Computed values

Formula  Symmetry  Functional  Result
BaSrRh2Sn2  P4mm  r²SCAN  Im ε_inter at ħω = 0.5 eV 22; Im ε_inter at ħω = 0.75 eV 14; Im ε_inter at ħω = 1 eV 10; Im ε_inter at ħω = 1.25 eV 17; Im ε_inter at ħω = 1.5 eV 23; Im ε_inter at ħω = 2 eV 12
LaMnNi2  R-3m  r²SCAN  Im ε_inter at ħω = 3 eV 12; Im ε_inter at ħω = 5 eV 6.4